{"formula": "Si", "sg": "Ia-3", "case": "As substituting for Si, 1 in 64", "xc": "PBEsol", "calculated gap between the highest occupied and lowest unoccupied levels [eV]": 0.000}
{"formula": "monoclinic BaYCuSe3", "sg": "P2_1/m, no. 11", "xc": "PBEsol", "atomic volume [Å³/atom]": 26.0}